At the BEEF-vdW level, La₃IrNi₂Sn₃ (P6̄2m, #189) shows a mean density of states in a window of roughly ±0.2 eV centred on EF of 0.469 states/eV per atom.
According to MS-B86bl, Ta₂Ti₃Nb₄ (Fmmm, #69) has a theoretical bandgap energy of 0.00 eV.
At the PET-OMat-S (machine-learned potential) level, Ta₃W₃Si₂Ge (P6̄2m, #189) shows a compression modulus of 228 GPa.
At the HSE06 level, CaMg5Se6 (P31m) shows a V/N of 27.6 Å^3/atom.
At the HSE12s level, Cd(Al) in NbCo₃Al₂ (P4/mmm, #123) (1/8 substitution) shows a mean density of states in a window of roughly ±0.4 eV centred on EF of 0.429 states/eV per atom.
At the r²SCAN level, BaGe₇As₆P₆ (P1̄, #2) (remark: doubtful) shows an average electron effective mass of 0.55 m_e.
According to MS-B86bl, the (0001) face of VIr₃ (P6₃/mmc, #194) (film 8.6 angstroms in thickness) has a mean density of states in a window of roughly ±0.2 eV centred on EF of 0.832 states/eV per atom.
According to PBEsol, KReClF₅ (I4mm, #107) has a V/N of 24.7 Å^3/atom.
At the SevenNet-0 (machine-learned potential) level, NaSr₃Sb₂H (Immm, #71) shows an isotropic shear modulus μ (Hill approximation) of 14.86 GPa, an E_VRH of 38.53 GPa, a νH of 0.297, a longitudinal sound velocity vl (polycrystalline) of 3.497 km s⁻¹, a transverse elastic wave velocity in the polycrystal of 1.881 km s⁻¹ and a ΘD (elastic) of 201.3 K.
At the HSE06 level, Fe₅CoNi₄ (P4/mmm, #123) shows a theoretical bandgap energy of 0.00 eV.
According to HSE06, Inᵢ⁰ in InCuFe₂Se₄ (I4̄2m, #121) (supercell size: 32 atoms) has a theoretical largest gap near EF of 0.249 eV, a theoretical energy gap between occupied and unoccupied states of 0.249 eV, a net spin magnetization integrated over the cell of 1 Bohr magnetons and a largest atomic spin magnetic moment of 3.509 Bohr magnetons.
According to PBEsol, Ag(Nb) in wolframite-type scandium niobate (P2/c, #13) (1/4 substitution) has a ΔE_sub of 11.84 eV.
According to SevenNet-l3i5 (machine-learned potential), a neutral Ga-on-Sb antisite (site 4 of 6) in InGaAl4Sb6 (Pm) (48-atom cell, from the pure elements) has a formation enthalpy of 1.05 eV.
At the HSE06 level, Mg(Sb) in stephanite (Ag₅SbS₄) (1/4 substitution) (remark: doubtful: a missing or small moment may come from starting with too little spin, or none) shows a theoretical energy gap between occupied and unoccupied states of 0.000 eV.
According to PBEsol+DMFT, a film, in (110) orientation, of FeCoAl₂ (thickness t ≈ 8 Å) has a largest paramagnetic-state d-shell local moment at long times of 1.547 Bohr magnetons, a largest instantaneous d-shell magnetic moment of 2.107 Bohr magnetons and a quasiparticle mass renormalization of 2.467.
According to LDA, Fᵢ⁰ in GaB₄P₅ (Imm2, #44) (30-atom host supercell, chemical potentials taken from the elemental phases) (remark: doubtful: it includes the strain energy of another functional's geometry) has a formation enthalpy of -0.08 eV.